ωB97M-V/SMD//B3LYP-D4 run on wet-etch step in which aqueous NH2O⁻ breaks the Si-Ge bond of the SiGe cluster model SiH(GeH3)(OH)-GeH3, 3 further explicit waters, etchant at 1 mol/L, associative path (remark: this method missed its lab check) finished: relative Gibbs energy of the post-reaction complex (25 °C, separated reactants as zero) = -93.7 kJ mol⁻¹
r2SCAN-D4/SMD//B3LYP-D4 run on B–N bond rupture of B(NH2)(OH)–NHB(NH2)2, a boron nitride cluster model, by water-solvated H3PO4, 3 further explicit waters, etchant at 1 mol/L, associative path (remark: this method missed its lab check) finished: relative Gibbs energy of the post-reaction complex (25 °C, separated reactants as zero) = -65.0 kJ mol⁻¹
LC-ωPBE-D3(BJ)/SMD//B3LYP-D4 run on silicon nitride wet-etch step in which aqueous H3O⁺ breaks the Si-N bond of the model cluster SiF3-N(SiH3)2 by acid hydrolysis, 4 further explicit waters, etchant at 1 mol/L, associative path (remark: this method missed its lab check; probably too high, as the hydronium must stay beside the bond) finished: relative Gibbs energy of the post-reaction complex (25 °C, separated reactants as zero) = -10.4 kJ mol⁻¹